DFT results

rhombohedral YMgNi4Sn2 (No. 166) was studied in r2SCAN, where its field gradient Vzz (Y) equals -3.97 ×10²¹ V/m², its field gradient's asymmetry (Y) equals 0.00, its field gradient Vzz (Mg) equals -0.38 ×10²¹ V/m², its field gradient's asymmetry (Mg) equals 0.00, its quadrupole coupling size (Mg) equals 1.82 MHz and its highest NQR line (Mg) equals 0.546 MHz.
hexagonal GdZnAl (No. 194) was studied in r2SCAN, where its resistivity times mean free path along worst axis equals 22.0 ×10⁻¹⁶ Ω m² and its spin polarisation of current equals -12 %.
Within r2SCAN, orthorhombic Mg2AgGa3 (No. 69) is found to have a permittivity at 633 nm (ε1) of -15 and a permittivity at 633 nm (ε2) of 37.
Within r2SCAN, tetragonal Nb2IrB2 (No. 127) is found to have a permittivity at 633 nm (ε1) of 9.5 and a permittivity at 633 nm (ε2) of 23.